r²SCAN run on CsPS3 [Immm, #71] finished: compression modulus = 9 GPa
r²SCAN run on LaO3 (001) surface [Cmcm, #63], d_slab = 8.3 Å finished: electron affinity χ = 3.62 eV